Computed values

LDA+U run on Hf3 O8 Ti1 (space group C222) (remark: doubtful: it includes the strain energy of another functional's geometry) finished: energy of mixing ΔE_mix (reference states: TiO2 and HfO2, both in space group I41/amd) = 15.85 meV/atom